compound & space group & method & result \\
\hline
La$_2$Rh$_3$CuGa$_4$ & P$\bar{4}$m2 & r2SCAN & principal EFG component V$_{zz}$ at the La site 3.32 ×10²¹ V/m²; La-site field-gradient asymmetry parameter 0.42; La quadrupolar coupling magnitude 16.5 MHz; highest pure quadrupole resonance frequency of lanthanum 3.47 MHz; principal EFG component V$_{zz}$ at the Cu site 3.62 ×10²¹ V/m²; Cu-site field-gradient asymmetry parameter 0.00 \\
TiV$_4$Cr & P4/mmm & r2SCAN & unscreened plasma frequency 3.66 eV; Fermi velocity v$_F$ (rms) 2.70 ×10⁵ m/s; ρ·λ 11.1 ×10⁻¹⁶ Ω m²; smallest principal plasma frequency 2.66 eV; ω$_p$,max 4.08 eV; resistivity scaling figure of merit ρλ for the best axis 9.12 ×10⁻¹⁶ Ω m² \\
NbW$_5$Mo$_6$ & Immm & r2SCAN & average volume per atom 16 Å3/atom \\
Mg$_4$Ga$_5$ & C2/m & r2SCAN & smallest gallium–gallium separation d$_{min}$ 2.53 Å; Mg–Ga nearest-neighbor distance 2.74 Å \\
PrAuSb$_2$ & P4/nmm & r²SCAN+rVV10 & compression modulus 78 GPa \\
Sc$_5$Mg$_2$Pd$_2$Ag & P4/mbm & r2SCAN & Sc–Pd nearest-neighbor distance 2.66 Å; Sc–Ag nearest-neighbor distance 2.92 Å; Mg–Pd nearest-neighbor distance 3.09 Å \\
Cs$_2$YbCl$_4$ & I4/mmm & r²SCAN+rVV10 & electron effective mass 0.43 m0 \\
La$_2$ZnAs$_4$ & P$\bar{4}$m2 & r2SCAN & ΔH$_f$ -1.1 eV per atom \\
CuTc$_2$O$_8$ & P$\bar{1}$ & r²SCAN+rVV10 & shear modulus G 15.4 GPa; tensile modulus 38.2 GPa; Poisson ratio 0.24; density ρ 4.13 g/cc; inverse volume compressibility 18.8 GPa; Ranganathan–Ostoja-Starzewski anisotropy index 4.0 \\
Sr3Ca13 & Amm2 & r2SCAN & elastic constant C$_{11}$ 19.6 GPa; elastic constant C$_{12}$ 14.5 GPa; elastic constant C$_{13}$ 14.5 GPa; elastic constant C$_{22}$ 21.4 GPa; elastic constant C$_{23}$ 13.4 GPa; elastic constant C$_{33}$ 21.2 GPa \\
MnAu$_2$Zn & P4/mmm & r2SCAN & average QTAIM atomic volume of Mn 11.0 Å3; average QTAIM atomic volume of Au 20.7 Å3; average QTAIM atomic volume of Zn 11.7 Å3 \\
CaPd$_2$Al & R$\bar{3}$m & r2SCAN & principal EFG component V$_{zz}$ at the Ca site -3.24 ×10²¹ V/m²; Ca-site field-gradient asymmetry parameter 0.00; Ca quadrupolar coupling magnitude 3.20 MHz; highest pure quadrupole resonance frequency of calcium 0.686 MHz; principal EFG component V$_{zz}$ at the Pd site 7.27 ×10²¹ V/m²; Pd-site field-gradient asymmetry parameter 0.00 \\
SrErF$_5$ & C2/c & r²SCAN shifted to the HSE06 gap & refractive index n at 40° from [100] (λ = 589 nm) 1.51; n(589 nm) at 43° from c 1.53; b-axis refractive index at 589 nm 1.53 \\
Li3LuAs2 & P-3m1 & HSE06 & calculated smallest direct band-gap energy E$_g$,dir 1.96 eV; calculated band gap with SOC 0.61 eV \\
TlCaBiF$_6$ & P$\bar{3}$1c & r2SCAN & principal EFG component V$_{zz}$ at the Bi site 14.2 ×10²¹ V/m²; Bi-site field-gradient asymmetry parameter 0.00; Bi quadrupolar coupling magnitude 145 MHz; highest pure quadrupole resonance frequency of bismuth 24.2 MHz; principal EFG component V$_{zz}$ at the F site 4.44 ×10²¹ V/m²; F-site field-gradient asymmetry parameter 0.35 \\
Ti$_3$NiPt$_2$GaAl$_2$ & Amm2 & r2SCAN & Ti spin moment magnitude (with SOC) 0.38 μ_B; total spin magnetic moment with spin-orbit coupling 0.51 μB per formula unit \\